Calculated properties

Compound  System  Method  Remark  Ru 3d5/2 binding energy (referenced to the Fermi level, calibrated to one measured line) [eV]  Ru 3d5/2 binding energy shift relative to the substrate peak [eV]  Initial-state component of the Ru 3d5/2 binding energy shift with respect to the substrate line [eV]  Relaxation contribution to the Ru 3d5/2 chemical shift with respect to the substrate peak [eV]
Ru(0001) surface with a 1/4 ML p(2×2) oxygen adlayer in hcp hollow sites  surface Ru atom (bonded to 9 Ru, and to Mo of the adsorbate; 1.1 Å below the adsorbate-free surface's top heavy atom) beside intact adsorbed Mo(C6H6)2, θ = 0.99 nm⁻²  r2SCAN ΔSCF on r2SCAN+rVV10 geometries  its lab check passed, but had no case like this; partly dissociated, with a bond stretched by over 18%; at best metastable, as a reacted form is lower; a bond of the surface opens  280.01  0.01  -0.12  0.13